First-principles data

crystal, space group, case, theory, remark, result
gaseous Co(acac)(C4H6)⁺, -, "quartet, cation of: (acetylacetonato)(butadiene)cobalt", ωB97X-D3(BJ), a ground state's spin is unsure, ZPVE 5.486 eV
zinc blende gallium phosphide, F-43m, "Cu substitutional on Ga, charge 0, spin 1, about C3v symmetry, nucleus: Cu with 4 P at 2.27 to 2.32 Å, part of the defect and with the most spin", DFT-HSE06, "not checked against measurements; sensitive to the k-mesh; rough, as it's sensitive to the k-mesh", e²Qq/h for ⁶³Cu 47.7 MHz; EFG asymmetry (V_xx − V_yy)/V_zz 0.00